Simulation summary

GGA-PBEsol predicts that orthorhombic Ca7Al4Ge6 (Cmmm, #65) has a shear modulus of 36 GPa and a Young's modulus of 88 GPa.
r2SCAN+rVV10 predicts that TlIn7Te8Se4 (P1) has a shear modulus of 12 GPa and a Young's modulus of 31 GPa.
r²SCAN gives orthorhombic MnCo5Ga6 (Immm, #71) a shear modulus of 69 GPa and a Young's modulus of 182 GPa.
r2SCAN+rVV10 predicts that Cs3Ga13As10 (R-3) has a shear modulus of 40 GPa and a Young's modulus of 96 GPa.
r²SCAN predicts that CoIr3Ga2Al2 (Pn-3m) has a shear modulus of 97 GPa and a Young's modulus of 255 GPa.
r²SCAN predicts that rhombohedral GaAsSe (R-3m, #166) has a shear modulus of 15 GPa and a Young's modulus of 36 GPa.
r2SCAN+rVV10 gives hexagonal LiCaAs (P63/mmc, #194) a shear modulus of 42 GPa and a Young's modulus of 98 GPa.
r²SCAN predicts that NiAs-type MnBi has a shear modulus of 26 GPa and a Young's modulus of 66 GPa.
r2SCAN+rVV10 gives rhombohedral NaLiGe (R-3m, #166) a shear modulus of 18 GPa and a Young's modulus of 44 GPa.
r²SCAN gives tetragonal NiTi2O6 (P42/mnm, #136) a shear modulus of 105 GPa and a Young's modulus of 274 GPa.
r²SCAN gives Fe2Co3Al (P-3m1) a shear modulus of 123 GPa and a Young's modulus of 308 GPa.
r²SCAN gives trigonal K3Y3AgMg4GaSe3S9 (P3, #143) a shear modulus of 23 GPa and a Young's modulus of 61 GPa.
GGA-PBEsol gives tetragonal Ti4O5 (I4/m, #87) a shear modulus of 93 GPa and a Young's modulus of 244 GPa.
r²SCAN predicts that trigonal PbGe5O12 (P-31m, #162) has a shear modulus of 118 GPa and a Young's modulus of 299 GPa.
r²SCAN predicts that LiHg2 (P6/mmm) has a shear modulus of 9 GPa and a Young's modulus of 24 GPa.
r2SCAN+D4 predicts that monoclinic AsPSe3 (P21/c, #14) has a shear modulus of 12 GPa and a Young's modulus of 30 GPa.